Simulation summary

vdW-DF2 run on trimethylgallium (TMG) on pristine TiC(100), coverage 0.82 per nm², reacted: split into GaC2H6 (on C) and CH3 (on C and Ti), 1 Ga-C bond opened (remark: the same calculation in r2SCAN+rVV10 missed its lab check; other products may be lower) finished: reactive adsorption energy from the gas (negative if exothermic) = -0.84 eV
HSE run on carbon (Fd-3m), complex formed by substitutional nitrogen and substitutional aluminum, charge +1, spin 1/2, about Cs symmetry, nucleus: C with 4 C at 1.53 to 1.54 Å, 2.37 Å from the atom with the most spin, mean of 2 alike (remark: probably depends on the cell's size) finished: principal ¹³C hyperfine value (smallest in size) = 3.33 MHz, principal ¹³C hyperfine value (middle in size) = 3.37 MHz, principal ¹³C hyperfine value (largest in size) = 15.6 MHz, core-polarization part of the isotropic ¹³C hyperfine coupling = -4.12 MHz
optB88-vdW//rev-vdW-DF2 run on CNH2(ads) on NiAl(100) with Al termination (remark: the same calculation in rev-vdW-DF2 missed its lab check) finished: formation energy (against CH4(g), NH3(g) and H2(g)) = 1.32 eV
LC-ωPBE-D3(BJ)/SMD//B3LYP-D4 run on scission of the Si-O bond of Si(C2H5)(CH3)2-OSiH3 by water with the help of H3PO4 in aqueous medium, with Si(C2H5)(CH3)2-OSiH3 a cluster model of a silylated oxide or low-k film, direct mechanism with no adduct intermediate, 3 additional explicit waters, etchant concentration 1 mol/L (remark: this method missed its lab check; the change with temperature is unreliable) finished: log10 of the Eyring rate per bond in s⁻¹ (80 °C, 1 mol/L of etchant) = -3.6, log10 of the Eyring rate per bond in s⁻¹ (160 °C, 1 mol/L of etchant) = -2.4
r²SCAN run on indium(III) arsenide (F-43m), sheared along [11-2] on (111), cell otherwise free to relax finished: shear modulus (at small strain) = 22.7 GPa
HSE06 (partly with r2SCAN force constants) + T-matrix and Boltzmann transport run on zinc-blende gallium(III) phosphide, carbon in an interstitial position, charge state +1, 1 unpaired electron, free-carrier scattering neglected, defect concentration 1 × 10²⁰ cm⁻³ (remark: the same calculation in r2SCAN missed its lab check on dopants that give free carriers; the defect's scattering is probably a little low; leaves out scattering by the defect's spin or reorientation; from a small supercell, whose images affect the defect strongly) finished: lattice thermal conductivity at 300 K (with only the defect's force-constant change, as if it had no mass) = 38.3 W/(m K)
LAK on r2SCAN geometries run on amorphous oxide of Ga and Zn in the atomic ratio 1:5, O atom (neighbours Zn at 1.93 Å (which has 4 O), Zn at 1.98 Å (4 O), Zn at 1.99 Å (3 O), Zn at 2.23 Å (4 O); 3.94 Å from the defect) at an O vacancy (charge +2; the missing O was bonded to 4 Zn; nearest metals Zn at 2.0 Å, Zn at 2.2 Å, Zn at 2.6 Å, Zn at 2.9 Å and Zn at 3.3 Å) (remark: such values missed their lab check; a learned potential made the glass) finished: quadrupole coupling C_Q of ¹⁷O = -2.06 MHz, field-gradient asymmetry η = 0.59
r2SCAN+rVV10 run on wurtzite ZnO(10-10) with 6.0 H/nm² adsorbed on the bare surface, removal of one surface atom as H2O(g), 1.34 nm² surface cell (remark: not checked against measurements; an upper bound) finished: removal energy (at the easiest site found, with any ligands taken from the surface) = 1.72 eV
G0W0@ωB97X-D3(BJ)//ωB97X-D3(BJ) run on gaseous Sn(CH2Ph)Cl3, name: (benzyl)trichlorotin (remark: not checked against measurements) finished: binding energy of occupied level 14 (counted from the highest, with levels of like energy grouped) = 17.4 eV, binding energy of occupied level 15 (counted from the highest, with levels of like energy grouped) = 19.5 eV, binding energy of occupied level 16 (counted from the highest, with levels of like energy grouped) = 20.1 eV, binding energy of occupied level 17 (counted from the highest, with levels of like energy grouped) = 22.3 eV, binding energy of occupied level 18 (counted from the highest, with levels of like energy grouped) = 23.8 eV, binding energy of occupied level 19 (counted from the highest, with levels of like energy grouped) = 24.7 eV
r2SCAN+rVV10 run on FE Hf0.5Zr0.5O2(111) (Pca2_1) between (111)-oriented iridium plates with no voltage across them, 6 cation planes thick, ordered alloy, fcc Ir strained to fit the film, abrupt single-domain model, polarization counted from cubic fluorite, with 1/2 O added for each outermost cation at its top interface, polarized toward the top interface, at the interface that the polarization points toward (remark: not checked against measurements) finished: areal density of contacts from the film's O to the electrode's Ir = 15.5 per nm², shortest length of contacts from the film's O to the electrode's Ir = 1.96 Å, mean length of contacts from the film's O to the electrode's Ir = 2.16 Å, areal density of contacts from the film's Hf to the electrode's Ir = 13.3 per nm², shortest length of contacts from the film's Hf to the electrode's Ir = 2.95 Å, mean length of contacts from the film's Hf to the electrode's Ir = 3.50 Å
ωB97M-V/C-PCM//B3LYP-D4 run on the aqueous cleavage of the Si-N bond of SiF3-NHSi(NH2)3 (a cluster model of silicon nitride) by OH⁻, 3 further explicit waters, etchant at 1 mol/L, associative path (remark: this method missed its lab check; ωB97M-V's Si-N barriers are far below those from measured etch rates) finished: Gibbs energy barrier at 25 °C (largest rise from the reactants or any minimum reached first) = 61.1 kJ/mol, log10 of the Eyring rate per bond in s⁻¹ (25 °C, 1 mol/L of etchant) = 2.1
RPBE//r2SCAN+rVV10 run on In0.5Ga0.5As (110) surface, bare before adsorption, with 16.5 × 10¹⁴ Cl atoms/cm² adsorbed, reaction HCl(g) → Cl(surface) + 1/2 H2(g), 1.46 nm² surface cell (remark: r2SCAN+rVV10 missed its lab check on metals; a rebuilt layer, which a real surface needn't reach; the alloy is an ordered stand-in) finished: mean reaction energy (from zero up to this coverage) = -0.22 eV
transition-state theory with Eckart tunneling on PW6B95-D3(BJ)//ωB97X-D3(BJ) run on insertion reaction Si(CH3)4 + SiF2 → CH3Si(CH3)2SiF2CH3 in the gas phase (remark: the same calculation in ωB97M-V missed its lab check on rates; may be far slower at low pressure) finished: log10 of the rate constant in cm³ molecule⁻¹ s⁻¹ (100 °C, high-pressure limit) = -32.4, log10 of the rate constant in cm³ molecule⁻¹ s⁻¹ (200 °C, high-pressure limit) = -28.7, log10 of the rate constant in cm³ molecule⁻¹ s⁻¹ (300 °C, high-pressure limit) = -26.2, log10 of the rate constant in cm³ molecule⁻¹ s⁻¹ (400 °C, high-pressure limit) = -24.4
DD-PBE0 on HSE06 geometries run on monoclinic hafnium dioxide (P2_1/c), palladium substitutional on hafnium, charge +2, spin 1, about C1 symmetry, nucleus: Pd with 6 O at 1.94 to 2.10 Å, part of the defect, 2.0 Å from the atom with the most spin finished: net spin on the atom (in its Voronoi cell) = 0.069 electrons
RPBE run on Lu2Ni2In (Cmmm), with b the longer of the a and b axes finished: lattice constant a = 3.9225 Å, lattice constant b = 14.1923 Å, lattice constant c = 3.6466 Å
HSE06 on r2SCAN geometries run on amorphous In-Ga oxide (In:Ga = 1:1), In atom (bonded to 6 O; 2.94 Å from the defect) at an O vacancy holding two H (charge +2; as one H on metal and a hydroxyl; the missing O was bonded to 3 Ga; nearest metals Ga at 1.9 Å, Ga at 2.0 Å, Ga at 2.4 Å, In at 3.3 Å and Ga at 3.3 Å) (remark: such values missed their lab check, which had only other elements; a learned potential made the glass; the sign means little, as η is near 1) finished: quadrupole coupling C_Q of ¹¹⁵In = 73 MHz